Computed values

a missing O atom near the interface of noncrystalline Al2O3 with the β-Ga2O3(-201) surface (at a depth of 1.1 Å in amorphous Al2O3 from interface 1) was studied in TASK (remark: one site in one model; a metastable level in HSE06; the same calculation in HSE06 missed its lab check), where its ε(+1/0) − E_VBM(β-Ga2O3) equals 2.77 eV.